compound  symmetry  system  method  result
Ga2GeTe  I-42d, no. 122  +3% biaxial strain in the (001) plane  PET-OMat-S (machine-learned potential)  lowest optical-branch frequency at the BZ center (negative for an imaginary mode) 55.04 cm⁻¹
KRbLaYTe4  P2/m, no. 10  -  r2SCAN meta-GGA  lowest optical-branch frequency at the BZ center (negative for an imaginary mode) 48.07 cm⁻¹
ScPtCuZn  I-4m2, no. 119  on the lattice of ScPtPdZn  r2SCAN meta-GGA  lowest optical-branch frequency at the BZ center (negative for an imaginary mode) 95.52 cm⁻¹
Nb2C (diniobium carbide)  P-3m1, no. 164  -3.6% uniaxial strain along [0001]  DFT (PBEsol)  lowest optical-branch frequency at the BZ center (negative for an imaginary mode) 159.9 cm⁻¹
ZrIr2SSe5  Cm, no. 8  at 1.5 GPa  r²SCAN+rVV10  lowest optical-branch frequency at the BZ center (negative for an imaginary mode) 72.56 cm⁻¹
CaCuO2  P4/mmm, no. 123  -  DFT-LDA  lowest optical-branch frequency at the BZ center (negative for an imaginary mode) 152.8 cm⁻¹
HfRh2Ga  I4/mmm, no. 139  -  HISS  lowest optical-branch frequency at the BZ center (negative for an imaginary mode) 143.8 cm⁻¹
MgZn4S2Se3  R3m, no. 160  -  DFT (PBEsol)  lowest optical-branch frequency at the BZ center (negative for an imaginary mode) 35.10 cm⁻¹
Pd5Ag3  Cmmm, no. 65  -0.8% uniaxial strain along [010]  DFT (PBEsol)  lowest optical-branch frequency at the BZ center (negative for an imaginary mode) 92.19 cm⁻¹
AuAl  P-6m2, no. 187  -  r2SCAN meta-GGA  lowest optical-branch frequency at the BZ center (negative for an imaginary mode) 181.5 cm⁻¹
Ca2TiO4  Pbam, no. 55  -  rigid-ion Morse (force field)  lowest optical-branch frequency at the BZ center (negative for an imaginary mode) 131.6 cm⁻¹
Mn2FeNi  Pmm2, no. 25  -  r2SCAN meta-GGA  lowest optical-branch frequency at the BZ center (negative for an imaginary mode) 145.3 cm⁻¹
BeCd4SSe4  Imm2, no. 44  -  DFT (PBEsol)  lowest optical-branch frequency at the BZ center (negative for an imaginary mode) 31.98 cm⁻¹
K2BaSnI6  R3, no. 146  +1.6% uniaxial strain along [11-20]  r2SCAN meta-GGA  lowest optical-branch frequency at the BZ center (negative for an imaginary mode) 28.91 cm⁻¹
TiNiCoAl  F-43m, no. 216  at 8 GPa  r2SCAN meta-GGA  lowest optical-branch frequency at the BZ center (negative for an imaginary mode) 177.1 cm⁻¹
SrLaAg2Ga2  P-3m1  +2.4% uniaxial strain along [11-20], other dimensions held  PET-OMAD-S (machine-learned potential)  lowest optical-branch frequency at the BZ center (negative for an imaginary mode) 66.19 cm⁻¹
Sr3Bi2Se4Te2  R-3m, no. 166  -  r²SCAN+D3(BJ)  lowest optical-branch frequency at the BZ center (negative for an imaginary mode) 21.60 cm⁻¹
Cs2KSc3Te6  C2/m, no. 12  -  r2SCAN meta-GGA  lowest optical-branch frequency at the BZ center (negative for an imaginary mode) 51.75 cm⁻¹; mean electronic dielectric constant ε∞ 6.953; long-wavelength index of refraction (isotropic average) 2.637
SrSn5Te6  C2/m, no. 12  -  PET-OMat-S (machine-learned potential)  lowest optical-branch frequency at the BZ center (negative for an imaginary mode) -34.64 cm⁻¹
SrLa2S2F4  I4/mmm, no. 139  -0.5% biaxial strain in the (001) plane  HSE06 hybrid DFT  lowest optical-branch frequency at the BZ center (negative for an imaginary mode) 73.01 cm⁻¹
Ga3AlAs3N  Pmm2, no. 25  -  PET-OMat-S (machine-learned potential)  lowest optical-branch frequency at the BZ center (negative for an imaginary mode) 61.60 cm⁻¹
KAsO3  R-3  -  PET-OMat-S (machine-learned potential)  lowest optical-branch frequency at the BZ center (negative for an imaginary mode) 136.6 cm⁻¹; lattice thermal conductivity (κxx + κyy + κzz)/3 at 300 K 5.679 W/m·K; lattice thermal conductivity κ⊥ (normal to c) at 300 K 7.182 W/m·K; lattice thermal conductivity in the c direction at 300 K 2.672 W/m·K; isotropic average of the lattice thermal conductivity tensor at 300 K in the absence of isotopic disorder 5.696 W/m·K
RhSn  P63/mmc, no. 194  -  optB88-vdW  lowest optical-branch frequency at the BZ center (negative for an imaginary mode) 134.2 cm⁻¹
LaPd2Ga  R-3m, no. 166  -  MACE-MPA-0 (machine-learned potential)  lowest optical-branch frequency at the BZ center (negative for an imaginary mode) 67.73 cm⁻¹